Computed values

## NaLi2YAs2 [P-3m1]
DFT (PBEsol) results
C33: 57.49 GPa
C44: 48.72 GPa
VRH Poisson's ratio: 0.143
longitudinal wave velocity of the polycrystalline aggregate: 5.008 km/s
S-wave velocity of the polycrystalline material: 3.233 km/s
Debye temperature ΘD from the average sound velocity: 398.8 K

## Sn4SSe3 [Pmmm]
PET-MAD-S 1.6 (machine-learned potential) results
formation energy per atom: -0.4 eV atom⁻¹

## ordered Ga0.25Al0.75As0.5P0.25Sb0.25 [Pm]
PET-OMAD-S (machine-learned potential) results
V/N: 24 Å3/atom

## KCuC2 [P4/mmm]
r2SCAN meta-GGA results
directionally averaged hole effective mass (harmonic mean): 1.013 m_e

## Sr2PbS3 [P-3m1]
WC results
electron band mass: 0.30 m_e

## CaNi3Zn2 [P6/mmm]
PET-OMat-S (machine-learned potential) results
remark: without LO-TO splitting
highest optical phonon frequency at Γ: 286 1/cm

## CaLaIn4 [Imm2]
WC results
calculated energy band gap: 0.0 eV

## KNa2SbO4 [I-42m]
HLE17 results
calculated min. direct gap: 3.689 eV